Calculations on KPd₂O₃ [R-3m] ((0001) biaxial strain, ε = -0.5%) with PBE yield a lattice strain perpendicular to the (0001) planes of 0.327 %.
Calculations on hexagonal WN [P-6m2] ((0001) biaxial strain, ε = -3%) with PBEsol yield a lattice strain perpendicular to the (0001) planes of 2.353 %.
With LDA, we obtain for RuNi [R-3m] ((0001) biaxial strain, ε = +0.8%) (remark: doubtful) a lattice strain perpendicular to the (0001) planes of -0.466 %.
Calculations on ScTaC₂ [R-3m] ((0001) biaxial strain, ε = +1.6%) with PBEsol yield a lattice strain perpendicular to the (0001) planes of -0.925 %.
Calculations on C14 Laves phase TiFe₂ ((0001) biaxial strain, ε = -1.5%) with PBEsol yield a lattice strain perpendicular to the (0001) planes of 1.353 %.
Calculations on TaSi₅C₆ [P3m1] ((0001) biaxial strain, ε = +2%) with PBE yield a lattice strain perpendicular to the (0001) planes of -0.618 %.
With PBEsol, we obtain for LaNi₂Si₃ [P6/mmm] ((0001) biaxial strain, ε = +0.8%) a lattice strain perpendicular to the (0001) planes of -0.541 %.
With PBE, we obtain for dolomite-type SrB₂SnO₆ ((0001) biaxial strain, ε = +3%) a lattice strain perpendicular to the (0001) planes of -3.379 %.
Calculations on Na₂BiSbO₆ [R3] ((0001) biaxial strain, ε = -1%) with r2SCAN yield a lattice strain perpendicular to the (0001) planes of 0.635 %.
Calculations on SiGe [P-3m1] (+2.4% biaxial strain in the (0001) plane) with PBEsol yield a lattice strain perpendicular to the (0001) planes of -0.780 %.
Calculations on Co₃Au₃Sn₂ [P-6m2] ((0001) biaxial strain, ε = -1.5%) with PBEsol yield a lattice strain perpendicular to the (0001) planes of 1.629 %.
With PBEsol, we obtain for D019 Ti₃Al ((0001) biaxial strain, ε = -0.75%) a lattice strain perpendicular to the (0001) planes of 0.470 %.
With PBE+D3(BJ), we obtain for Zn₂PCl [P3m1] ((0001) biaxial strain, ε = -1.2%) a lattice strain perpendicular to the (0001) planes of 0.627 %.
Calculations on proustite Ag₃AsS₃ ((0001) biaxial strain, ε = -1.2%) with r2SCAN yield a lattice strain perpendicular to the (0001) planes of 2.209 %.
With r2SCAN, we obtain for LuPtSn [P-62m] ((0001) biaxial strain, ε = +1%) a lattice strain perpendicular to the (0001) planes of -1.233 %.
Calculations on YScN₂ [P3m1] ((0001) biaxial strain, ε = +2%) with PBEsol yield a lattice strain perpendicular to the (0001) planes of -0.982 %.